At the r²SCAN+rVV10 level, the etch step (*O)3Si(CH3) + HF(g) + HF(g) → (*O)2SiF(CH3) + *OH + HF(g) (HF breaking the Si-O back bond, with a second HF as the proton's relay) on α-cristobalite SiO2(101) with 4.9 Si-CH3 per nm² (1.63 nm² cell) shows a zero-point energy correction to the co-adsorption energy of the two reactant molecules of 0.16 eV and a zero-point energy correction to the reaction energy from separated reactants to separated products of 0.13 eV. According to r²SCAN+rVV10, the etch step (*N)2(*NH)SiF + HF(g) + HF(g) → (*N)(*NH)SiF2 + *NH + HF(g) (HF breaking the Si-N back bond (to *N), with a second HF as the proton's relay) on β-phase Si3N4(0001) with mixed surface termination, 6.0 NH2 plus 6.0 NH per nm² (1.50 nm² cell) (remark: a proton is already shared or passed in the adsorbed state) has a zero-point correction to the co-adsorption energy of both molecules before reaction of 0.17 eV.